Task: estimate the vdW-DF2 result for the (0 0 1) surface of PtRhSr4 in C2/c, No. 15 (t_film = 8.3 Å) (remark: doubtful: it includes the strain energy of another functional's geometry).
Answer: surface energy 0.6 J/m2

Task: estimate the OFR2 result for the (0 0 1) surface of BiCa2Na3O6 in Fddd, No. 70 (t_film = 5.0 Å) (remark: doubtful: it includes the strain energy of another functional's geometry).
Answer: surface energy 1.1 J/m2

Task: estimate the GGA-PBEsol result for the (11-20) surface of CuLaS2 in P3m1, No. 156 (t_film = 10.1 Å).
Answer: ionization energy 4.0 eV

Task: estimate the DFT-LDA result for a Ta_Zr center in CuPd2Zr in Pmmn, No. 59 (site fraction 1/8) (remark: doubtful: it includes the strain energy of another functional's geometry).
Answer: substitution energy 1.1 eV

Task: estimate the r²SCAN result for a Sn_Bi center (site 1 of 3) in Bi5La6Sb in C2/m, No. 12 (site fraction 1/15).
Answer: density of states within about 0.4 eV of the Fermi level 0.255 states/eV per atom

Task: estimate the HSE result for Ti2NbCu12 in I4/m (remark: doubtful: it includes the strain energy of another functional's geometry).
Answer: energy of formation 0.0 eV/atom

Task: estimate the DFT-LDA result for an Al_Co center (6-fold site) in Co7Ge6Zr4 in Im-3m, No. 229 (site fraction 1/14) (remark: doubtful: it includes the strain energy of another functional's geometry).
Answer: substitution energy 1.8 eV

Task: estimate the DFT-LDA result for CoFe2MnNi6Pd6 in I4mm, No. 107 (remark: doubtful: it includes the strain energy of another functional's geometry).
Answer: energy of mixing from MnFePd3Ni3 and CoFePd3Ni3 in the P4mm structure 0.548 meV/atom

Task: estimate the PET-OMat-S (machine-learned potential) result for a Co_Pt center in In2Pt3 in P63/mmc, No. 194 (site fraction 1/24).
Answer: substitution energy 1.2 eV

Task: estimate the r²SCAN result for Ba8AuIn2 in C2/m.
Answer: lattice constant a 21.28 Å, lattice constant b 5.973 Å, lattice constant c 8.152 Å, density 5.124 g/cm³, mean distance to the nearest neighbour 3.508 Å and β of the conventional cell 107.4 °

Task: estimate the PET-OMat-S (machine-learned potential) result for an I_Te center (next to 1 Sn, 1 Ti and 1 Zr) in SnTe8TiZr2 in P2/m, No. 10 (site fraction 1/16) (remark: doubtful: it includes the strain energy of another functional's geometry).
Answer: substitution energy -0.6 eV

Q: What does GGA-PBEsol give for the (1 0 0) surface of Cu5Rh in Cmmm, No. 65 (t_film = 3.7 Å)?
A: The surface energy is 2.0 J/m2.